First-principles data

r2SCAN predicts that cubic SrTiO3 (Pm-3m) doped with Ce on 6.25% of the Ti sites (1.0×10²¹ cm⁻³) (periodic array of neutral dopants, at the undoped r2SCAN lattice, no spin-orbit coupling) (remark: not checked against measurements; forms that distort the whole host were lower) has a mean energy of the Ce f level in the conduction band (above the valence band edge) of 3.44 eV, a bottom of the Ce f level in the conduction band (above the valence band edge) of 2.97 eV, a top of the Ce f level in the conduction band (above the valence band edge) of 4.23 eV, a filling of the Ce f level in the conduction band of 0.0 % and a share on Ce of the Ce f level in the conduction band of 59 %.